First-principles data

Q: What does r²SCAN give for an arsenic atom occupying a nitrogen lattice site (As_N) in MgNi2AuN [#123] (16.7% As)?
A: The lattice constant a is 3.825 Å, the lattice constant c is 4.345 Å, the mean distance from the doped site to its 6 nearest neighbours is 2.392 Å and the change in volume per atom is 5.762 %.

Task: estimate the r²SCAN+D3(BJ) result for a neutral iodine vacancy (V_I) in HfTeHI [#160] (28-atom cell).
Answer: mean outward shift of the defect site's first shell of neighbours -0.341 Å and largest shift of a host atom 0.724 Å

Task: estimate the HSE06 result for a neutral Ga vacancy (site 3 of 6) in Ga8As5Sb3 [Pmm2] (32-atom cell, from the pure elements) (remark: doubtful: it includes the strain energy of another functional's geometry).
Answer: formation energy 3.7 eV

Task: estimate the HSE06 result for a neutral In vacancy (site 3 of 3) in In5GaSb6 [P2] (24-atom cell, from the pure elements) (remark: doubtful: it includes the strain energy of another functional's geometry).
Answer: formation energy 3.1 eV

Q: What does PBEsol+DMFT give for a neutral iron vacancy (V_Fe) in BaFeRhAs2 [#119] (25-atom cell)?
A: The largest lasting moment of a d shell in the paramagnet is 0.446 μB and the largest instantaneous moment of a d shell is 1.880 μB.

Q: What does OFR2 give for TaTe4 [C2/c]?
A: The computed gap between filled and empty levels is 0.000 eV.

Q: What does PBEsol+DMFT give for a neutral oxygen interstitial (O_i) in gillardite (H6Cu3NiO6Cl2) (36-atom cell)?
A: The largest lasting moment of a d shell in the paramagnet is 1.870 μB and the largest instantaneous moment of a d shell is 1.903 μB.

Task: estimate the r²SCAN+rVV10 result for the (1 0 0) surface plane of BaLaNiRuO6 [#82] (8.3 Å film).
Answer: largest spin moment on one atom 1.731 μB

Q: What does SevenNet-0 (machine-learned potential) give for Pd6Al [#148]?
A: The elastic constant C11 is 209.6 GPa, the elastic constant C12 is 143.6 GPa, the elastic constant C13 is 136.8 GPa, the elastic constant C33 is 227.8 GPa, the elastic constant C44 is 17.49 GPa and the highest zone-centre vibration of the computed cell is 174.0 cm⁻¹.

Task: estimate the PBEsol result for a neutral Al vacancy in PtPdAl [Pnma] (24-atom cell).
Answer: density of states within about 0.4 eV of the Fermi level 0.387 states/eV per atom

Q: What does HSE06 give for hexagonal LaH3O3?
A: The lattice constant a is 6.579 Å and the lattice constant c is 3.832 Å.
In the lab, LaH3O3 (P63/m) shows a = 6.52, c = 3.86 Å (hexagonal).

Q: What does r²SCAN+SOC give for CaPtPdGa2 [P4/nmm]?
A: The formation energy is -0.9 eV/atom.

Q: What does rVV10 give for the (100) surface of PdZrAs2 [P4/nmm] (9.7 Å film)?
A: The work function is 4.7 eV.

Q: What does r²SCAN give for CrAu8Ag2 [#2] (remark: not the ground state)?
A: The magnetic moment is 0.4 μB/atom.

Q: What does r²SCAN give for a neutral aluminum-on-lithium antisite (Al_Li) in LiMoOsAl [#216] (32-atom cell)?
A: The mean outward shift of the defect site's first shell of neighbours is 0.045 Å and the largest shift of a host atom is 0.057 Å.

Q: What does HSE06 give for the (110) surface of MoCu4 [I4/mmm] (7.2 Å film)?
A: The density of states within about 0.2 eV of the Fermi level is 0.459 states/eV per atom.

Task: estimate the r²SCAN result for a neutral F vacancy in MoZnInF6 [P312] (27-atom cell).
Answer: net spin moment of the cell 10 μB and largest spin moment on one atom 2.169 μB

Q: What does HSE06 give for a cesium atom occupying a barium lattice site (Cs_Ba) in BaMgSiS4 [#11] (1 in 4) (remark: doubtful: it includes the strain energy of another functional's geometry)?
A: The substitution energy is 3.3 eV.

Task: estimate the HSE06 result for the (0 0 1) surface plane of Nb2B3 [#63] (4.7 Å film).
Answer: work function 4.5 eV

Task: estimate the MACE-MPA-0 (machine-learned potential) result for Sr2Cu [#62].
Answer: bulk modulus 16 GPa

Q: What does BEEF-vdW give for a neutral tellurium vacancy (V_Te) (7-fold site) in Sc7As2Te2 [#44] (33-atom cell) (remark: doubtful: the average over energy may be far from the value at the Fermi level itself, and can even change the other way)?
A: The density of states within about 0.4 eV of the Fermi level is 1.072 states/eV per atom.

Task: estimate the BEEF-vdW result for HgF2 [Fm-3m].
Answer: computed band gap 1.2 eV

Task: estimate the PBEsol result for InAl3PAs3 [#160].
Answer: computed smallest direct gap 1.479 eV

Q: What does GFN1-xTB (tight binding) give for ordered Zr2Se0.75S0.25 [#44] (remark: doubtful: it includes the strain energy of another functional's geometry)?
A: The energy of mixing from Zr2S and Zr2Se in the P63/mmc structure is -8.286 meV/atom.